{"formula": "Cu2InAlO4", "sg": "C2/m", "xc": "LDA", "length of lattice vector a [Å]": 11.39, "b [Å]": 3.012, "lattice parameter c [Å]": 5.357, "mass per unit volume [g/cm³]": 6.078, "mean nearest-neighbor separation [Å]": 1.864, "lattice angle β of the conventional cell [degrees]": 98.22}
{"formula": "Pb4SSe3", "sg": "Pmm2", "case": "I substituting for Se (site 2 of 2), 16.7% I", "xc": "rev-vdW-DF2", "length of lattice vector a [Å]": 4.394, "b [Å]": 12.35, "lattice parameter c [Å]": 4.393, "⟨dNN⟩ (dopant site, 6-fold coordination) [Å]": 3.225, "relative change in volume per atom [%]": 3.823}
{"formula": "MoVS4", "sg": "P-6m2", "xc": "PBE+D3(BJ)", "length of lattice vector a [Å]": 3.143, "lattice parameter c [Å]": 11.81}
{"formula": "Lu2Pt2BiSb", "sg": "R3m", "xc": "PBEsol", "length of lattice vector a [Å]": 4.598, "lattice parameter c [Å]": 22.57, "mass per unit volume [g/cm³]": 12.91, "mean nearest-neighbor separation [Å]": 2.785, "shortest interatomic distance [Å]": 2.756}